Calculated properties

| Formula | Space group | Functional | Computed bandgap [eV] |
|---|---|---|---|
| O₁₈Se₃Te₅ | R3, rhombohedral | PBE0 | 4.25 |